Formula & Symmetry & System & Method & Remark & Result & lab value \\
\hline
Rb$_{8}$Sr$_{6}$Lu$_{6}$SnTe$_{7}$O$_{42}$ & R-3 & - & HSE06 & - & theoretical smallest direct band-gap energy E$_{g}$,dir 3.25 eV & - \\
ScTi$_{2}$N & Cmmm & - & r2SCAN & - & D$_{calc}$ 4.25 g cm⁻³; decomposition energy (negative if stable) 77 meV per atom; energy of cohesion 5.57 eV/atom; N(E$_{F}$) 0.88 per eV per atom & - \\
BaNi$_{2}$Al & Pmmn & - & r2SCAN & - & D$_{calc}$ 5.50 g cm⁻³; decomposition energy (negative if stable) 106 meV per atom; energy of cohesion 4.01 eV/atom; N(E$_{F}$) 0.43 per eV per atom & - \\
Mn$_{2}$Au$_{2}$Te & P4/nmm & - & r2SCAN+rVV10 & - & average volume per atom 21.6 Å^3/atom & - \\
CrTeI & P3m1 & - & HSE06 & - & theoretical smallest direct band-gap energy E$_{g}$,dir 1.68 eV & - \\
KNaAg$_{2}$(NO$_{3}$)$_{2}$F$_{2}$(130) surface & Imm2 & - & r2SCAN & perhaps lowered by a distortion & surface energy per unit area 0.22 J m⁻² & - \\
Ti2O3 & C2/c & - & r2SCAN+U & - & formation energy -3.14 eV/atom & Ti2O3 (R-3c): formation enthalpy -1518 kJ/mol (298 K) \\
GaS2 & Ima2 & - & r2SCAN+rVV10 & - & formation energy -0.63 eV/atom & - \\
InPaO$_{4}$ & C2/c & - & DD-r2SCANH with spin-orbit coupling & - & theoretical band gap 5.09 eV & - \\
MgGa$_{2}$TiO$_{6}$ & Imma & - & r2SCAN & - & D$_{calc}$ 4.82 g cm⁻³; decomposition energy (negative if stable) 62 meV per atom; energy of cohesion 5.52 eV/atom & - \\
Y$_{2}$BO$_{3}$N & P3m1 & - & r2SCAN & - & D$_{calc}$ 4.25 g cm⁻³; decomposition energy (negative if stable) 203 meV per atom; energy of cohesion 6.92 eV/atom & - \\
CaSn$_{3}$Se$_{4}$ & Pm-3m & start: HSE06 & G₀W₀@HSE06 with spin-orbit coupling & - & class margin from G₀W₀ quasiparticle energies 0.09 eV & - \\
Zr$_{5}$B$_{4}$ & P-6m2 & - & r2SCAN & - & average volume per atom 14.7 Å^3/atom & - \\
CoRuSi$_{2}$ & P2$_{1}$ & - & r2SCAN & the magnetic order is undecided & largest site-resolved magnetic moment 1.05 μ_B; magnetic polarization J 0.00 T; energy gain of the FM state over the most stable alternative spin configuration -1 meV per magnetic atom & - \\
NiB$_{8}$ & P-1 & - & r2SCAN & - & D$_{calc}$ 3.59 g cm⁻³; decomposition energy (negative if stable) 54 meV per atom; energy of cohesion 6.02 eV/atom; N(E$_{F}$) 0.09 per eV per atom & - \\
Sc2Fe3Si3 & Cmcm & - & r2SCAN & - & largest site-resolved magnetic moment 2.51 μ_B; magnetic polarization J 0.00 T; modulus of the electron spin polarization P(E$_{F}$) 0.00 %; energy gain of the FM state over the most stable alternative spin configuration -20 meV per magnetic atom & - \\
B19 VPt & - & - & r2SCAN & - & magnetic moment per atom 0.00 μ_B/atom & - \\
NaCl-type MgPo & - & - & r2SCAN & - & average volume per atom 28.9 Å^3/atom & - \\
CuGa$_{3}$O$_{6}$ & P2$_{1}$/m & - & r2SCAN & - & formation energy -1.66 eV/atom & - \\
Ag$_{2}$Sn$_{2}$Te$_{3}$ & P2$_{1}$/c & - & r2SCAN+rVV10 & - & B$_{0}$ 35 GPa & - \\
wurtzite-derived BeCN$_{2}$(120) surface & - & - & r2SCAN & - & surface energy per unit area 1.57 J m⁻² & - \\
BiNiO$_{2}$F & Cc & - & r2SCAN+rVV10 & - & largest site-resolved magnetic moment 1.58 μ_B; magnetic polarization J 0.00 T; energy gain of the FM state over the most stable alternative spin configuration -86 meV per magnetic atom & - \\
LiBaLaIrO6 & F-43m & - & r2SCAN & - & average volume per atom 12.4 Å^3/atom & - \\
Co2Si & Pnma & reaction: uptake_S & the RPA on a reaction (on r2SCAN's orbitals) & - & energy released on reaction with solid S (RPA) 0.89 eV per S atom & - \\
MnSi2 & C2/m & - & r2SCAN & - & formation energy -0.12 eV/atom & - \\
Fe$_{2}$CoBe & F-43m & - & r2SCAN & - & largest site-resolved magnetic moment 2.61 μ_B; magnetic polarization J 1.77 T; modulus of the electron spin polarization P(E$_{F}$) 55 %; energy gain of the FM state over the most stable alternative spin configuration 110 meV per magnetic atom & - \\
YGa$_{3}$O$_{6}$ & P4$_{2}$/nmc & - & r2SCAN & - & D$_{calc}$ 6.37 g cm⁻³; decomposition energy (negative if stable) 66 meV per atom; energy of cohesion 5.48 eV/atom & - \\
BaCaPtAs$_{2}$ & P6$_{3}$mc & - & r2SCAN & - & D$_{calc}$ 6.70 g cm⁻³; decomposition energy (negative if stable) 129 meV per atom; energy of cohesion 4.19 eV/atom; N(E$_{F}$) 0.54 per eV per atom & - \\
LaY$_{2}$P$_{3}$ & P2$_{1}$/m & - & r2SCAN+rVV10 & - & average volume per atom 24.4 Å^3/atom & - \\
As3F & P-3 & - & HSE06 & - & theoretical band gap 1.38 eV & - \\
Sr$_{3}$Nb$_{2}$As$_{4}$ & Pmn2$_{1}$ & - & r2SCAN & - & magnetic moment per atom 0.00 μ_B/atom & - \\
AgMn2AlTe4 & P-4m2 & (114) surface & r2SCAN+rVV10 & - & surface energy per unit area 0.56 J m⁻² & - \\